r2SCAN+rVV10 run on GaN(0001):H, neutral P atom on N's site, H on 3 of every 4 surface atoms, 1.05 nm² slab cell (remark: this method missed its lab check; includes a rearrangement of the surface) finished: ΔE_seg (L6 → L4), <0 favourable = -0.28 eV
HSE06-D3(BJ)//r2SCAN+rVV10 run on clean (111)B surface of GaAs with 2×2 reconstruction, neutral Cd atom on Ga's site, surface supercell of 1.66 nm² (remark: r2SCAN+rVV10 missed its lab check) finished: ΔE_seg (L6 → L4), <0 favourable = -0.10 eV